DFT results

With r2SCAN, we obtain for a neutral Al-on-Pt antisite in PtAgCuAl9 in P4mm (48-atom cell) an average outward displacement of the defect's nearest neighbors of 0.031 angstrom and a greatest distance moved by any host atom of 0.065 angstrom.
With r2SCAN, we obtain for a neutral $\mathrm{Vac_{Mo}}$ center in Cu1 Mo1 Zr2 in No. 225 (32 atoms/cell) an average outward displacement of the defect's nearest neighbors of -0.056 angstrom and a greatest distance moved by any host atom of 0.063 angstrom.
Calculations on a neutral $\mathrm{Vac_{O}}$ center (site 1 of 4) in ordered Mg$_{0.875}$Zn$_{0.125}$O in No. 123 (32 atoms/cell) with r2SCAN yield an average outward displacement of the defect's nearest neighbors of -0.032 angstrom and a greatest distance moved by any host atom of 0.472 angstrom.
With r2SCAN, we obtain for a neutral $\mathrm{Sn_{Zn}}$ center in Ga2 O6 Sn1 Zn1 in No. 164 (40 atoms/cell) an average outward displacement of the defect's nearest neighbors of -0.041 angstrom and a greatest distance moved by any host atom of 0.110 angstrom.
With r2SCAN, we obtain for a neutral La-on-Au antisite in La3Rh7Au2 in C2/m (36-atom cell) an average outward displacement of the defect's nearest neighbors of 0.086 angstrom and a greatest distance moved by any host atom of 0.287 angstrom.
Calculations on a neutral $\mathrm{Vac_{As}}$ center (next to 2 Al and 2 Ga) in Al1 As2 Ga5 N4 in No. 8 (36 atoms/cell) with r2SCAN yield an average outward displacement of the defect's nearest neighbors of -0.316 angstrom and a greatest distance moved by any host atom of 0.648 angstrom.
With r2SCAN, we obtain for a neutral $\mathrm{Vac_{Al}}$ center (13-fold site) in Al4 Rh3 in No. 166 (28 atoms/cell) an average outward displacement of the defect's nearest neighbors of -0.019 angstrom and a greatest distance moved by any host atom of 0.033 angstrom.
With r2SCAN, we obtain for a neutral $\mathrm{Vac_{Zn}}$ center in La1 Si1 Zn1 in No. 194 (24 atoms/cell) an average outward displacement of the defect's nearest neighbors of -0.004 angstrom and a greatest distance moved by any host atom of 0.082 angstrom.
With PBEsol, we obtain for a neutral $\mathrm{Vac_{Te}}$ center (site 7 of 7) in Cd5 Pb2 Te7 in No. 1 (28 atoms/cell) an average outward displacement of the defect's nearest neighbors of -0.313 angstrom and a greatest distance moved by any host atom of 1.404 angstrom.
With r2SCAN, we obtain for a neutral $\mathrm{Si_{Mg}}$ center (next to 2 Mg, 8 Rh and 4 Si) in Mg2 Rh3 Si1 in No. 65 (36 atoms/cell) an average outward displacement of the defect's nearest neighbors of -0.028 angstrom and a greatest distance moved by any host atom of 0.101 angstrom.
With HSE06, we obtain for a neutral $\mathrm{Vac_{N}}$ center (site 1 of 3) in Al2 Ga4 N5 P1 in No. 146 (24 atoms/cell) an average outward displacement of the defect's nearest neighbors of 0.023 angstrom and a greatest distance moved by any host atom of 0.277 angstrom.
Calculations on a neutral $\mathrm{Au_{Cu}}$ center in Au1 Cu1 Sn1 in No. 216 (24 atoms/cell) with r2SCAN yield an average outward displacement of the defect's nearest neighbors of 0.133 angstrom and a greatest distance moved by any host atom of 0.173 angstrom.
With r2SCAN, we obtain for a neutral $\mathrm{Vac_{Pb}}$ center in Cd1 K2 O4 Pb1 in No. 10 (32 atoms/cell) an average outward displacement of the defect's nearest neighbors of 0.321 angstrom and a greatest distance moved by any host atom of 0.412 angstrom.
With r2SCAN, we obtain for a neutral $\mathrm{Vac_{Te}}$ center (next to 2 Nb and 1 Re) in Nb1 Re1 S2 Te2 in No. 44 (36 atoms/cell) an average outward displacement of the defect's nearest neighbors of 0.109 angstrom and a greatest distance moved by any host atom of 0.161 angstrom.
With r2SCAN, we obtain for a neutral $\mathrm{B_{Ge}}$ center in B1 Ge2 Ir3 Sc3 in No. 157 (27 atoms/cell) an average outward displacement of the defect's nearest neighbors of -0.113 angstrom and a greatest distance moved by any host atom of 0.136 angstrom.
With r2SCAN, we obtain for a neutral $\mathrm{Vac_{S}}$ center (next to 6 Pb) in Mg1 Pb3 S4 in No. 166 (32 atoms/cell) an average outward displacement of the defect's nearest neighbors of -0.089 angstrom and a greatest distance moved by any host atom of 0.095 angstrom.